Calculated properties

Au1 Cu3 Sn4 in #5 by LDA -> lattice constant a 10.92 Å, lattice constant b 7.181 Å, lattice constant c 8.279 Å
As1 Ge3 Sb6 Sc6 Te20 in #157 by LDA -> calculated gap between filled and empty levels 0.000 eV
Ag2 Ga1 Sr1 in #166, Ca_Sr, x_Ca = 25% by r²SCAN -> lattice constant a 4.565 Å, lattice constant c 15.91 Å, mean distance from the doped site to its 14 nearest neighbours 3.487 Å, change in volume per atom -2.062 %
HfSnO4 in Cmmm, (100) surface, 10.3 Å film by PET-OMat-S (machine-learned potential) -> surface energy 1.0 J/m2